Calculated properties

| crystal | symmetry | functional | remark | theoretical band gap [eV] | experiment |
|---|---|---|---|---|---|
| GaCu₇Si₂ | I4/mmm | r2SCAN | - | 0.00 | - |
| Rb4SnO4 | P-1 | HSE06 | - | 3.80 | - |
| NpBiK₂O₆ | Fm3̄m | HSE06 | - | 2.05 | - |
| Sc₂BaSb₂ | I4/mmm | r²SCAN+rVV10 | - | 0.00 | - |
| RhCsS₂ | R3̄m | HSE06 | - | 2.13 | - |
| AmPa₂O₆ | P3̄m1 | HSE06 | - | 0.00 | - |
| GaCsH₃ | P1̄ | r2SCAN | - | 3.71 | - |
| In₃Pt₂Ti₂Y | Amm2 | r2SCAN | - | 0.00 | - |
| InLuI₆ | C2 | HSE06 | - | 2.40 | - |
| Sr₄PSe₂Cl | I4/mmm | HSE06 | - | 2.00 | - |
| Ge₃Si₁₃ | P1 | HSE06 | - | 1.10 | - |
| Tb4Rh7Sb6 | Im-3m | r2SCAN | 4f levels left out | 0.00 | - |
| spinel cadmium indium selenide | Fd3̄m | HSE06 | - | 1.14 | CdIn2Se4 (α, P-42m): band gap 1.55 eV (indirect, photoconductivity) |
| Ir₂ZrHfSb₂ | Pm | HSE06 | - | 2.03 | - |
| Ni₄La₂GeP₃ | P4̄m2 | r2SCAN | - | 0.00 | - |
| Sc₃YSe₄ | Cmmm | HSE06 | - | 0.00 | - |
| DyNd₃Tl₄S₈ | R3̄m | HSE06 | 4f levels left out | 2.06 | - |
| KRbSiSeS₂ | C2/m | r²SCAN+rVV10 | - | 2.78 | - |
| Al₅CuTe₈ | P4̄2m | r²SCAN+rVV10 | - | 1.15 | - |
| MoCl3 | P-31c | HSE06 | - | 3.62 | - |
| CmClF₂ | Cmcm | HSE06 | - | 6.36 | - |
| C₂₁H₁₆O₃ | P2₁ | HSE06 | - | 3.52 | - |
| Bi₂PaRb | R3̄m | HSE06 | - | 1.23 | - |
| strontium fluoride (SrF₂) | P6̄2m | HSE06 | - | 9.04 | - |